Computed values

When an O vacancy with added NH near the interface of orthorhombic Hf0.5Zr0.5O2(100) on amorphous Al2O3 (in the amorphous Al2O3, 0.0 Å away from interface 1) is calculated with DFT-r2SCAN (remark: one site in one model; the passivant doesn't stay bonded at the defect; the same calculation in HSE06 missed its lab check), the transition level above valence band of orthorhombic Hf0.5Zr0.5O2 (+2/0) is 1.13 eV.
When an O vacancy with 2 N in place of 2 O beside it near the interface of orthorhombic Hf0.5Zr0.5O2(100) on amorphous SiO2 (0.3 Å into the orthorhombic Hf0.5Zr0.5O2 from interface 1) is calculated with DFT-HSE06 (remark: one site in one model; a metastable level; a nearby site is lower; a lower state of another sort isn't counted; includes a wider rearrangement of the stack; this method missed its lab check), the transition level above valence band of orthorhombic Hf0.5Zr0.5O2 (+4/+3) is 0.84 eV.